ωB97X-D3(BJ) predicts that the reactant complex of the gas-phase ligand exchange WH(O)Cl3 + BH3 → WH2(O)Cl2 + BH2Cl (singlet) has a B-Cl distance (bond that the reaction forms) of 3.38 Å and a B-Cl Mayer bond order (bond that the reaction forms) of 0.00.
ωB97X-D3(BJ) gives the pre-reactive complex for gas-phase ligand exchange between MoH(O)2Cl and BH3 to form MoH2(O)2 and BH2Cl (calculated as a singlet) a B-Cl distance (bond that the reaction forms) of 4.17 Å and a B-Cl Mayer bond order (bond that the reaction forms) of 0.00.